Calculated properties

r2SCAN run on Ca-Ag-Zn compound Ca₂AgZn (P4/mmm, No. 123) finished: energy of formation = -0.24 eV per atom